We ran DFT-r2SCAN on ordered In₀.₇₅Al₀.₂₅Sb₀.₂₅As₀.₇₅ [No. 160] and found that its atomic volume is 29 Å^3/atom.